{"formula": "α-cristobalite SiO₂(101) surface with 4.9 single silanol groups per nm²", "case": "band of the bend of OH bonded to Si (mixed with the Si-O stretch of OH bonded to Si; motion of the slab's own bonds; the lower in wavenumber of 2 such; 4 modes per cell) at the reacting site before the step O-MoOCl3* + H2O → O-MoOCl2(OH)* + HCl (earlier: MoOCl4 binds at O-H and loses Cl as HCl), 1.6 nm² cell", "xc": "r²SCAN+rVV10", "remark": "such values missed their lab check in r2SCAN+rVV10", "harmonic wavenumber of the band's lowest mode [cm-1]": 865, "harmonic wavenumber of the band's highest mode [cm-1]": 906, "harmonic wavenumber (as seen by a field normal to the surface) [cm-1]": 902, "harmonic wavenumber (as seen by a field parallel to the surface) [cm-1]": 881}